Calculated properties

We ran PET-MAD-S 1.6 (machine-learned potential) on orthorhombic ordered W1.5Mo1.5BP (space group Amm2) (biaxial ε∥ = +1%, (001) plane) and found that its strain energy is 3.063 meV atom⁻¹ and its average in-plane normal stress (+ tensile, − compressive) is 3.867 GPa.
We ran PET-OMat-S+D3(BJ) (machine-learned potential) on Cs2ClBr (space group R-3m) (remark: without LO-TO splitting) and found that its highest optical phonon frequency at Γ is 113 1/cm.